Computed values

* a-WO3 with 4.1 OH/nm² (W native oxide model), reaction O-H* + MoCl5 → O-MoCl4* + HCl at a full inhibitor layer of trimethoxy(propyl)silane (bound by Si(nPr)(OMe)3 + H* → SiC5H13O2* + CH4O; 2.0 per nm²), less one molecule per cell,, A = 1.46 nm², P = 10 Pa: transition-state theory on optB88-vdW//r2SCAN+rVV10 (remark: not checked against measurements; from a constrained structure, not a true saddle; one patch of a glass that a learned potential made; with estimated vibrations) log10(r_net / s⁻¹) per site at 250 °C, competing reactions neglected 0.8, log10(r_net / s⁻¹) per site at 400 °C, competing reactions neglected 0.6, log10(r_net / s⁻¹) per site at 550 °C, competing reactions neglected 0.5
* bare W(110), reaction Si(OH)(OtBu)3 → Si(OH)(OtBu)2* + OtBu* (Si(OH)(OtBu)3 = tris(tert-butoxy)(hydroxy)silane) at a full inhibitor layer of butanethiol (bound by BuSH → C4H9S* + ½ H2; 6.1 per nm²), 1.48 nm² cell, gas at 10 Pa: transition-state theory on rev-vdW-DF2//r2SCAN+rVV10 (remark: not checked against measurements; a surface atom is drawn up, over an unknown barrier; from a constrained structure, not a true saddle; the final products' energy is unknown; with estimated vibrations) log10(r_net / s⁻¹) per site at 150 °C, competing reactions neglected -154.3, log10(r_net / s⁻¹) per site at 250 °C, competing reactions neglected -125.6, log10(r_net / s⁻¹) per site at 350 °C, competing reactions neglected -106.1
* TiN(111), with a full layer of O in the places of the next N, and H on one O in three, reaction O-[C6H11]* + Hf(NMe2)4 → O-Hf(NMe2)3* + [C6H11]NMe2 (Hf(NMe2)4 = tetrakis(dimethylamido)hafnium) at a full inhibitor layer of 3-hexyne (bound by hexyne + H* → C6H11*; 3.1 per nm²), 1.62 nm² cell, gas at 10 Pa: transition-state theory on rev-vdW-DF2//r2SCAN+rVV10 (remark: not checked against measurements; from a constrained structure, not a true saddle; other bonds change too; the final products' energy is unknown; with estimated vibrations) log10(r_net / s⁻¹) per site at 150 °C, competing reactions neglected -74.9, log10(r_net / s⁻¹) per site at 250 °C, competing reactions neglected -61.6, log10(r_net / s⁻¹) per site at 350 °C, competing reactions neglected -52.5
* amorphous HfO2 with no terminating surface groups, reaction [C6H6N]* + Ru(tmm)(CO)3 → [C6H6N]Ru(tmm)(CO)2* + CO (Ru(tmm)(CO)3 = tricarbonyl(trimethylenemethane)ruthenium) at a full inhibitor layer of aniline (bound by aniline → C6H6N* + H*; 1.7 per nm²), less one molecule per cell,, A = 1.19 nm², P = 10 Pa: transition-state theory on r2SCAN+rVV10 (remark: not checked against measurements; an unconfirmed saddle; one patch of a glass that a learned potential made; the reference layer relaxed to a lower form; with estimated vibrations) log10(r_net / s⁻¹) per site at 150 °C, competing reactions neglected -7.6, log10(r_net / s⁻¹) per site at 250 °C, competing reactions neglected -6.2, log10(r_net / s⁻¹) per site at 350 °C, competing reactions neglected -5.3
* bare (110) face of molybdenum, reaction [C5H7O2]* + MoF6 → F* + [C5H7O2]MoF5* at a full inhibitor layer of acetylacetone (enol) (bound by Hacac → C5H7O2* + ½ H2; 3.3 per nm²), A = 1.54 nm², P = 10 Pa: transition-state theory on optB88-vdW//r2SCAN+rVV10 (remark: not checked against measurements; each molecule is taken to wait as the bound ion; the adsorbed precursor is ionized, so this holds only at about one per cell; the product can fall back, so it assumes a further step that takes 1 s; with estimated vibrations) log10(r_net / s⁻¹) per site at 250 °C, competing reactions neglected -15.4, log10(r_net / s⁻¹) per site at 400 °C, competing reactions neglected -9.8, log10(r_net / s⁻¹) per site at 550 °C, competing reactions neglected -8.4
* bare (111) face of copper, reaction Ru(EtCp)2 → Ru(EtCp)* + EtCp* (Ru(EtCp)2 = bis(ethylcyclopentadienyl)ruthenium) at a full inhibitor layer of 1,3-diisopropylimidazol-2-ylidene (bound by IiPr → IiPr*; 1.3 per nm²), A = 1.48 nm², P = 10 Pa: transition-state theory on r2SCAN+rVV10 (remark: not checked against measurements; the product can fall back, so it assumes a further step that takes 1 s; with estimated vibrations) log10(r_net / s⁻¹) per site at 150 °C, competing reactions neglected -30.5, log10(r_net / s⁻¹) per site at 250 °C, competing reactions neglected -27.1, log10(r_net / s⁻¹) per site at 350 °C, competing reactions neglected -24.8
* amorphous Ta2O5 with 4.7 OH per nm², carrying the product of O-H* + Ru(acac)3 → O-Ru(acac)2* + Hacac, reaction Ru(acac)2* + H2 → RuH(acac)* + Hacac, A = 1.27 nm², P = 10 Pa: transition-state theory on rev-vdW-DF2//r2SCAN+rVV10 (remark: not checked against measurements; a higher saddle may lie on the way; a structure isn't fully relaxed; an unconfirmed saddle; from a constrained structure, not a true saddle; one patch of a glass that a learned potential made; the slab has a lower form) log10(r_net / s⁻¹) per site at 150 °C, competing reactions neglected -7.7, log10(r_net / s⁻¹) per site at 250 °C, competing reactions neglected -5.6, log10(r_net / s⁻¹) per site at 350 °C, competing reactions neglected -4.2, log10(r_net / s⁻¹) per site at 450 °C, competing reactions neglected -3.2
* bare (0001) face of ruthenium, reaction C6H5S* + H2O → PhSH + OH* at a full inhibitor layer of benzenethiol (bound by PhSH → C6H5S* + ½ H2; 1.9 per nm²), A = 1.57 nm², P = 10 Pa: transition-state theory on r2SCAN+rVV10 (remark: this method missed its lab check on layers' densities and losses; the loss may only thin the layer) log10(r_net / s⁻¹) per site at 150 °C, competing reactions neglected -38.3, log10(r_net / s⁻¹) per site at 250 °C, competing reactions neglected -29.5, log10(r_net / s⁻¹) per site at 350 °C, competing reactions neglected -23.5, log10(r_net / s⁻¹) per site at 450 °C, competing reactions neglected -19.2
* distorted bare cubic TaN(100) surface, reaction MoO2Cl2 → MoO2Cl* + Cl* at a full inhibitor layer of pyridine (bound by pyridine → C5H4N* + ½ H2; 5.2 per nm²), A = 1.54 nm², P = 10 Pa: transition-state theory on rev-vdW-DF2//r2SCAN+rVV10 (remark: not checked against measurements; the adsorbed precursor is ionized, so this holds only at about one per cell; the ideal slab's distortion is peculiar to this cell; the product can fall back, so it assumes a further step that takes 1 s; the reference layer relaxed to a lower form; with estimated vibrations) log10(r_net / s⁻¹) per site at 250 °C, competing reactions neglected -22.4, log10(r_net / s⁻¹) per site at 400 °C, competing reactions neglected -20.0, log10(r_net / s⁻¹) per site at 550 °C, competing reactions neglected -19.1
* β-Si3N4(0001) with 6.0 OH and 6.0 NH per nm², carrying the product of O-H* + Ru(EtCp)(dmpd) → O-Ru(EtCp)* + Hdmpd, reaction Ru(EtCp)* + H2 → RuH* + EtCpH, A = 1.50 nm², P = 10 Pa: transition-state theory on r2SCAN+rVV10 (remark: not checked against measurements; a lower path may exist; a structure isn't fully relaxed; includes a rearrangement of the surface; the product can fall back, so it assumes a further step that takes 1 s; the reference surface relaxed to a lower form; the slab has a lower form; with estimated vibrations) log10(r_net / s⁻¹) per site at 150 °C, competing reactions neglected -13.8, log10(r_net / s⁻¹) per site at 250 °C, competing reactions neglected -13.4, log10(r_net / s⁻¹) per site at 350 °C, competing reactions neglected -13.1, log10(r_net / s⁻¹) per site at 450 °C, competing reactions neglected -12.9
* bare Co(0001), reaction Hf(NMe2)4 → C8H23HfN4* + H* (by C-H scission; Hf(NMe2)4 = tetrakis(dimethylamido)hafnium) at a full inhibitor layer of butanal (bound by butanal → C4H7O* + ½ H2; 6.1 per nm²), 1.47 nm² cell, gas at 10 Pa: transition-state theory on optB88-vdW//r2SCAN+rVV10 (remark: not checked against measurements; a structure isn't fully relaxed; from a constrained structure, not a true saddle; the final products' energy is unknown; the inhibitors move aside, over an unknown barrier; with estimated vibrations) log10(r_net / s⁻¹) per site at 150 °C, competing reactions neglected -59.8, log10(r_net / s⁻¹) per site at 250 °C, competing reactions neglected -49.4, log10(r_net / s⁻¹) per site at 350 °C, competing reactions neglected -42.3
* model SiOCH: methylated a-SiO2, 2.8 Si-CH3 nm⁻², 1.4 OH nm⁻², reaction O-H* + Ru(tmm)(CO)3 → O-Ru(CO)3(tmm·H)* (Ru(tmm)(CO)3 = tricarbonyl(trimethylenemethane)ruthenium) at a full inhibitor layer of (3-aminopropyl)triethoxysilane (bound by APTES + H* → SiC7H18NO2* + C2H6O; 0.7 per nm²), A = 1.45 nm², P = 10 Pa: transition-state theory on r2SCAN+rVV10 (remark: not checked against measurements; one patch of a glass that a learned potential made; the product can fall back, so it assumes a further step that takes 1 s; the slab may have a lower form; with estimated vibrations) log10(r_net / s⁻¹) per site at 150 °C, competing reactions neglected -13.7, log10(r_net / s⁻¹) per site at 250 °C, competing reactions neglected -13.7, log10(r_net / s⁻¹) per site at 350 °C, competing reactions neglected -13.7